First-principles data

| Compound | Space group | System | Theory | Average outward movement of the atoms coordinating the defect site [Å] | Largest displacement of a host atom [Å] |
|---|---|---|---|---|---|
| Sc3InN4 | Pmmm | neutral In vacancy, 32-atom cell | DFT-LDA | 0.070 | 0.110 |
| defect chalcopyrite cadmium gallium telluride | I-4 | neutral tellurium on the gallium site (TeGa) (site 2 of 2), 35-atom supercell | DFT (PBE) | 0.351 | 0.419 |
| indium pyrosilicate | C2/m | neutral silicon vacancy defect (VSi), 33-atom supercell | DFT (PBEsol) | -0.098 | 0.394 |
| matlockite (ClFPb) | P4/nmm | neutral fluorine vacancy defect (VF), 24-atom supercell | DFT (PBE) | -0.020 | 0.176 |